Simulation summary

| Crystal | Case | Method | Remark | Distance from the K atom to its nearest neighbour, Ge (charge -2) [Å] | Displacement of the K atom from the lattice site (charge -2) [Å] |
|---|---|---|---|---|---|
| zinc-blende Ge0.5Si0.5 | substitutional K on the Si site | DD-RSH-CAM | this charge state isn't settled | 2.95 | 1.38 |